First-principles data

Formula & Functional & Result \\
\hline
isolated Cu adatom on Ti(0001) under 1.5% biaxial tensile strain & GGA-PBEsol & adatom–Ti bond length (shortest) at the most stable site 2.52 angstrom; height above the topmost atom of the clean surface at the most stable adsorption site 1.80 angstrom; unsigned Hirshfeld spin moment of the adatom in its ground-state adsorption site 0.02 μ_B \\
lone Zn adatom on Ti-terminated TiN(111) with nothing else adsorbed & rev-vdW-DF2 & adatom–Ti bond length (shortest) at the most stable site 2.66 angstrom; height above the topmost atom of the clean surface at the most stable adsorption site 1.99 angstrom; Bader charge at the most stable site -0.47 e; unsigned Hirshfeld spin moment of the adatom in its ground-state adsorption site 0.01 μ_B \\